* Ti2PdAg [Pmm2]: EAM (force field) (remark: without LO-TO splitting) highest zone-center phonon frequency 252 cm⁻¹